EuBi$_2$O$_4$Br (space group #123), (001) slab, half a plane of Br termination above Bi, from the bulk band edges by r2SCAN => ionization potential 6.84 eV
strontium zinc palladium fluoride (SrZnPdF$_6$) (space group #149), (10$\bar{1}$1) slab, F termination above F and Pd, from the bulk band edges by HSE06 => ionization potential 7.84 eV